Simulation summary

When Y6UO12 in R-3 is calculated with DD-RSH-CAM with spin-orbit coupling, the calculated band gap is 5.3 eV. We ran HSE06 on BaSr2MgSi2O8 in P-3m1 and found that its calculated band gap is 6.7 eV.